Computed values

Q: What does ωB97X-D3(BJ) give for the reactant complex of the gas-phase oxygen transfer Rh(EtCp) + N2O → RhO(EtCp) + N2 (spin triplet)?
A: The N-O distance (bond that the reaction breaks) is 1.18 Å, the N-O Mayer bond order (bond that the reaction breaks) is 1.83, the Rh-O distance (bond that the reaction forms) is 4.34 Å and the Rh-O Mayer bond order (bond that the reaction forms) is 0.03.